First-principles data

compound  system  theory  remark  result
vacancy-compensated Ga-doped Hf₀.₇₅Zr₀.₂₅O₂ in the antipolar Pbca structure, 6.25% Ga on cation sites, 1.56% V_O on O sites  cell and ions relaxed to zero stress, single Hf₂₃Zr₇Ga₂O₆₃ SQS cell  r2SCAN+rVV10  -  effective coordination number of O 3.4; mean bond length of O 2.122 Å
rock-salt MgO  substitutional cobalt impurity at the magnesium site, N↑ − N↓ equivalent to 0 μB at q = +1 and 1 μB at q = 0, higher-lying local minimum at q = 0  HSE06 + one-dimensional multiphonon theory  the spin is unsure; a lower electronic state was found; a real capture probably passes through an excited state; from an extrapolated curve; other routes probably dominate; such values missed their lab check badly, and real capture can be far faster  direct multiphonon capture cross-section at 300 K (electron capture at charge +1) 9.9e-23 cm²; direct multiphonon capture cross-section at 150 K (electron capture at charge +1) 7.6e-23 cm²; direct multiphonon capture cross-section at 450 K (electron capture at charge +1) 3.2e-22 cm²; direct multiphonon capture coefficient at 300 K (electron capture at charge +1) 1.9e-15 cm³/s; activation energy of the capture cross-section near 300 K (electron capture at charge +1) 0.05 eV